Simulation summary

HSE06 on r²SCAN geometries gives an O atom (neighbours Ga at 1.92 Å (which has 4 O), In at 2.15 Å (5 O), Ga at 2.18 Å (5 O), In at 2.19 Å (5 O); 2.5 Å from the defect) at an O vacancy (charge +2; the missing O was bonded to 1 In and 2 Ga; nearest metals In at 2.2 Å, Ga at 2.7 Å, Ga at 2.8 Å, In at 3.3 Å and Ga at 3.5 Å) in amorphous In-Ga-Zn-O (In:Ga:Zn = 1:4:1) (remark: such values missed their lab check; a learned potential made the glass; the sign means little, as η is near 1) a quadrupole coupling C_Q of ¹⁷O of -3.69 MHz and a field-gradient asymmetry η of 0.92. r²SCAN with semicore states gives an O atom (bonded to 3 In and 1 Zn at 1.98 to 2.26 Å) in amorphous In-Ga-Zn-O (In:Ga:Zn = 2:2:1) (quenched sample no. 2, free of defects) (remark: such values missed their lab check; a learned potential made the glass) a quadrupole coupling C_Q of ¹⁷O of 2.85 MHz. LAK on r²SCAN geometries predicts that an O atom (bonded to 3 Ga and 1 Zn at 1.85 to 2.43 Å) in underdense amorphous InGaZnO₄ of density 5.53 g/cm³ (quenched sample no. 7, free of defects) (remark: such values missed their lab check; a learned potential made the glass) has a quadrupole coupling C_Q of ¹⁷O of 2.96 MHz. LAK on r²SCAN geometries gives an O atom (bonded to 1 Ga and 2 Zn; 3.70 Å from the defect) at an O vacancy holding one H (charge -1; as H on metal; the missing O was bonded to 2 Ga and 2 Zn; nearest metals Ga at 1.5 Å, Ga at 1.6 Å, Zn at 1.9 Å, Zn at 2.4 Å and Zn at 2.9 Å) in amorphous Ga-Zn oxide (Ga:Zn = 1:1) (remark: such values missed their lab check; a learned potential made the glass; metals trap two of the electrons, and in HSE06 such forms are almost never as stable as charge +1) a quadrupole coupling C_Q of ¹⁷O of 3.40 MHz.